Calculated properties

Task: estimate the hybrid DFT (HSE06) result for Ru substituting for Hf in monoclinic HfO$_2$ (charge 0, spin 1, about C1 symmetry, nucleus: O with 1 Ru at 2.11 Å and 3 Hf at 2.15 to 2.27 Å, 2.11 Å from the atom with the most spin).
Answer: isotropic hyperfine interaction with the oxygen-17 nucleus -6.48 MHz, anisotropic ¹⁷O hyperfine coupling constant b (A∥ = a + 2b) 2.42 MHz, electric quadrupole interaction constant eQV_zz/h of O-17 -2.77 MHz, electric field gradient asymmetry parameter 0.38, net spin within the atom's Voronoi cell 0.048 electrons and net s-electron spin within the atom's projector augmented-wave sphere 0.002 electrons